Calculations on ZnNiTe in No. 216 with r2SCAN meta-GGA yield a lowest optical phonon at the zone centre (negative if imaginary) of 133.1 cm⁻¹.
With r2SCAN meta-GGA, we obtain for Nb₃NaO₈ in No. 15 a lowest optical phonon at the zone centre (negative if imaginary) of 72.53 cm⁻¹.